## Sc5N4H (I4/m)
r2SCAN meta-GGA results
formation energy from the elements: -1.83 eV/atom

## BHS (R3m)
vdW-DF3-opt2 results
formation energy from the elements: -0.35 eV/atom